amorphous TiO2 with 4.1 OH per nm², reaction Ru(acac)2(CO)2 → Ru(acac)(CO)2* + acac* (Ru(acac)2(CO)2 = bis(acetylacetonato)dicarbonylruthenium), 1.46 nm² cell
functional: r2SCAN+rVV10
remark: this method missed its lab check on barriers; one patch of a glass that a learned potential made; the saddle may be that of another motion
transition-state energy relative to the separated reactants: -0.69 eV
maximum activation energy from any minimum along the reaction path: 0.88 eV

clean (0001) surface of ruthenium, reaction Hf(NMe2)4 → Hf(NMe2)3* + NMe2* (Hf(NMe2)4 = tetrakis(dimethylamido)hafnium) at a full inhibitor layer of phenol (bound by phenol → C6H5O* + ½ H2; 2.5 per nm²), less one molecule per cell,, cell footprint 1.57 nm², gas pressure set to 10 Pa
functional: transition-state theory on r2SCAN+rVV10
remark: not checked against measurements; the inhibitors move aside, over an unknown barrier; with estimated vibrations
log10 of net reaction events per site per second at 150 °C, disregarding competing reactions: -1.0
log10 of net reaction events per site per second at 250 °C, disregarding competing reactions: -2.1
log10 of net reaction events per site per second at 350 °C, disregarding competing reactions: -2.8